{"compound": "3C-SiC", "space_group": "F-43m", "system": "Be on Si's site, charge -1, 1 unpaired electron, no free-carrier scattering", "method": "r²SCAN + T-matrix and Boltzmann transport", "remark": "this method missed its lab check on dopants that give free carriers; the defect's scattering is probably a little low; leaves out scattering by the defect's spin or reorientation; may not be converged in the phonon mesh", "threshold defect concentration (lowering the lattice thermal conductivity at 300 K by 10%) [cm⁻³]": 1e+19, "threshold defect concentration (lowering the lattice thermal conductivity at 300 K by 50%) [cm⁻³]": 1.5e+20}
{"compound": "GaInZnO4", "space_group": "R3m", "system": "substitutional arsenic impurity at the gallium site, ordered model, neutral, averaged over directions", "method": "PBEsol (partly with r²SCAN force constants) + T-matrix and Boltzmann transport", "remark": "the same calculation in r2SCAN missed its lab check; the real, disordered material conducts heat much less well", "threshold defect concentration (lowering the lattice thermal conductivity at 300 K by 10%) [cm⁻³]": 2.1e+19, "threshold defect concentration (lowering the lattice thermal conductivity at 300 K by 50%) [cm⁻³]": 5.4e+20}
{"compound": "C", "space_group": "Fd-3m", "system": "fluorine at an interstitial site, neutral, 1 unpaired electron", "method": "r²SCAN + T-matrix and Boltzmann transport", "remark": "this method missed its lab check; leaves out scattering by the defect's spin or reorientation; rough, as an atom is too loosely held to be harmonic", "threshold defect concentration (lowering the lattice thermal conductivity at 300 K by 10%) [cm⁻³]": 2.4e+18, "threshold defect concentration (lowering the lattice thermal conductivity at 300 K by 50%) [cm⁻³]": 4.6e+19}
{"compound": "wurtzite AlN", "space_group": "P63mc", "system": "As on N's site, neutral, averaged over directions", "method": "HSE06 (partly with r²SCAN force constants) + T-matrix and Boltzmann transport", "remark": "the same calculation in r2SCAN missed its lab check", "threshold defect concentration (lowering the lattice thermal conductivity at 300 K by 10%) [cm⁻³]": 2.8e+18, "threshold defect concentration (lowering the lattice thermal conductivity at 300 K by 50%) [cm⁻³]": 5.3e+19}